Q: What does hybrid DFT (HSE06) give for an N atom (bonded to 1 H at 1.01 Å and 3 Ga at 1.94 to 2.02 Å; bonded to the added H; 1.5 Å into the GaN from the interface at the Ga face (0001) of GaN) at interstitial H (charge +1; 1.3 Å into the GaN from the interface at the Ga face (0001) of GaN) in a stack of Al2O3-covered GaN(0001) (remark: one small model of the interface; the glass has partly ordered)?
A: The nitrogen partial atomic charge (IAO scheme, ground state) is -0.79 e.

Task: estimate the hybrid DFT (HSE06) result for an added N atom (bonded to 1 O at 1.31 Å, 1 Ga at 1.93 Å and 1 Zn at 1.97 Å; 0.6 Å into the amorphous InGaZn4O7 from the interface) at an O vacancy with added N (charge +2; spin moment 1 μB; 0.6 Å into the amorphous InGaZn4O7 from the interface) in a stack of amorphous Al2O3 film on amorphous InGaZn4O7 (remark: one small model of the interface; includes a wider rearrangement of the stack).
Answer: nitrogen partial atomic charge (IAO scheme, ground state) -0.43 e

Task: estimate the hybrid DFT (HSE06) result for an N atom (bonded to 3 Si at 1.75 to 1.86 Å; 3.3 Å from the defect's centre; 2.8 Å into the amorphous Si3N4 from the interface at the N face (000-1) of GaN) at interstitial H (charge +1; 0.2 Å into the amorphous Si3N4 from the interface at the N face (000-1) of GaN) in a stack of slab of GaN with Si3N4-covered polar faces (remark: one small model of the interface).
Answer: nitrogen partial atomic charge (IAO scheme, ground state) -1.05 e

Task: estimate the hybrid DFT (HSE06) result for an added N atom (bonded to 3 Si at 1.77 to 2.02 Å; 0.3 Å into the amorphous SiO2 from the interface at the Si face (0001) of 4H-SiC) at a C dangling bond (backed by three Si, a C adatom over a second-layer C) with N in place of the C (charge 0; 0.3 Å into the amorphous SiO2 from the interface at the Si face (0001) of 4H-SiC) in a stack of SiO2 on the polar faces of 4H-SiC (remark: one small model of the interface; atoms move off their sites).
Answer: nitrogen partial atomic charge (IAO scheme, ground state) -1.04 e

Q: What does hybrid DFT (HSE06) give for an N atom (bonded to 3 Ga at 1.94 to 1.96 Å; 0.0 Å from the defect's centre; 1.2 Å into the Al0.25Ga0.75N from the interface at the N face (000-1) of Al0.25Ga0.75N) at an N dangling bond (backed by three Ga) (charge 0; spin moment 1 μB; 1.2 Å into the Al0.25Ga0.75N from the interface at the N face (000-1) of Al0.25Ga0.75N) in a stack of Al2O3-covered Al0.25Ga0.75N(0001) (remark: one small model of the interface; the glass has partly ordered)?
A: The nitrogen partial atomic charge (IAO scheme, ground state) is -0.57 e.

Q: What does hybrid DFT (HSE06) give for an N atom (bonded to 2 Al at 1.80 Å and 1 Ga at 1.85 Å; 0.0 Å from the defect's centre; 1.1 Å into the Al0.25Ga0.75N from the interface at the N face (000-1) of Al0.25Ga0.75N) at an N dangling bond (backed by two Al and one Ga) (charge -1; 1.1 Å into the Al0.25Ga0.75N from the interface at the N face (000-1) of Al0.25Ga0.75N) in a stack of slab of Al0.25Ga0.75N with SiO2-covered polar faces (remark: one small model of the interface)?
A: The nitrogen partial atomic charge (IAO scheme, ground state) is -1.06 e.

Q: What does hybrid DFT (HSE06) give for an added N atom (bonded to 2 O at 1.29 to 1.35 Å and 2 Hf at 2.36 to 2.61 Å; at the interface) at an O vacancy with added N (charge +4; spin moment 1 μB; at the interface) in a stack of amorphous HfO2 film on amorphous InGa3Zn2O8 (remark: one small model of the interface; includes a wider rearrangement of the stack; atoms move off their sites)?
A: The nitrogen partial atomic charge (IAO scheme, ground state) is 0.09 e.